DFT results

Pb2HgO2F2 (#12)
functional: r2SCAN shifted to the HSE06 gap
refractive index at 589 nm (at 3° from c): 2.04
refractive index at 589 nm (along b): 2.11
refractive index at 589 nm (nearly perpendicular to the bc plane): 2.21

La2Ir3PtGe4 (P-4m2)
functional: r²SCAN
interband ε2 (0.5 eV): 44
interband ε2 (0.75 eV): 39
interband ε2 (1 eV): 41
interband ε2 (1.25 eV): 37
interband ε2 (1.5 eV): 25
interband ε2 (2 eV): 12

potassium thallium yttrium oxide K3TlY2O6 (#12)
functional: r²SCAN
mean Bader basin volume (K): 18.2 Å³
mean Bader basin volume (Tl): 17.0 Å³
mean Bader basin volume (Y): 12.6 Å³
mean Bader basin volume (O): 15.7 Å³

calcium palladium tin germanide Ca2Pd4Sn3Ge (#115)
functional: r²SCAN
quadrupole coupling size (Ge): 35.7 MHz
highest NQR line (Ge): 5.96 MHz

lithium terbium scandium selenide Li3TbSc2Se6 (#12)
functional: r²SCAN
volume: 21.6 Å³ per atom

CaGeAs (P4/nmm)
functional: r²SCAN
unscreened plasma energy of free electrons: 4.25 eV
least unscreened plasma energy over polarisations: 2.53 eV
lowest plasmon: 1.32 eV
width of clear window above plasmon: 0.00 eV
sunlight absorbed by an opaque piece: 55 %
daylight through a 10 nm film: 35 %

MgZnSi (Pnma)
functional: r²SCAN
remark: metallic, and in good metals electrons carry most of the heat
bulk over shear modulus: 2.47
longitudinal sound speed: 5.56 km/s
transverse sound speed: 2.85 km/s
mean sound speed: 3.19 km/s
Debye temperature: 371 K
minimum lattice thermal conductivity: 0.95 W/(m K)

LiPSe2 (Cc)
functional: r²SCAN
nearest neighbours (P–Se): 2.22 Å
nearest neighbours (Li–Se): 2.74 Å

ordered BaGa1.5Al0.5 (#8)
functional: r²SCAN
colour CIELAB (L*): 81
colour CIELAB (a*): 0.00
colour CIELAB (b*): -2
colour CIELAB (C*): 2

Y3Pd2Ga intermetallic (#123)
functional: r²SCAN
elastic constant (C11): 132 GPa
elastic constant (C12): 60.8 GPa
elastic constant (C13): 66.7 GPa
elastic constant (C33): 120 GPa
elastic constant (C44): 34.2 GPa
elastic constant (C66): 39.5 GPa

Sr3P (R-3m)
functional: r2SCAN+rVV10
calculated band gap: 0.00 eV

YScRh2Ga4 intermetallic (#38)
functional: r²SCAN
unscreened plasma energy of free electrons: 4.72 eV
least unscreened plasma energy over polarisations: 4.33 eV
lowest plasmon: 14.60 eV
plasmonic quality −ε1/ε2 at 633 nm: 0.21
sunlight absorbed by an opaque piece: 42 %
daylight through a 10 nm film: 32 %